Calculated properties

| Formula | System | Functional | Remark | net growth per cycle (GPC) of Mo at 100 °C [atoms/nm²] | net growth per cycle (GPC) of Si at 100 °C [atoms/nm²] |
|---|---|---|---|---|---|
| thermal MoCl<sub>5</sub>–SiH<sub>3</sub>N(CH<sub>3</sub>)<sub>2</sub> ALD cycle for MoSi<sub>2</sub> on the Mo/Si-terminated (110) face of tetragonal MoSi<sub>2</sub> | doses: 10 Pa for 2 s then 100 Pa for 10 s, with 5 s purges | a mean-field microkinetic model on rev-vdW-DF2 (worse than guessing on published processes) | this model missed its lab check; some by-products' volatility is assumed; saturation is unsure, as dense layers rebuild the surface; no growth of MoSi2; that may be false, as this functional puts deposition too far uphill; the amount may depend on the film's assumed reach | 0.00 | 0.00 |